DFT results

Crystal; Theory; Remark; Adatom–Ru bond length (shortest) at the lowest-barrier diffusion transition state [Å]; Height h at the TS of the most favorable hop, above the top atom of the clean surface [Å]; net atomic charge from Bader analysis at the saddle of the easiest hop [e]; abs(μ_spin) on the adatom (Hirshfeld, easiest-hop saddle) [Bohr magnetons]
a single V adatom on bare RuAl(110); rev-vdW-DF2; functionals disagree on its spin; 2.09; 1.83; 0.50; 2.14
a single Cu adatom on two layers of pseudomorphic Ru on Pt(111); r2SCAN+rVV10; the added element's arrangement is assumed; 2.44; 1.93; 0.01; 0.00